Computed values

DFT-LDA predicts that Cd6S2SeTe3 (Cm) ((001) in-plane biaxial strain of -1%) has a computed smallest direct gap of 0.370 eV.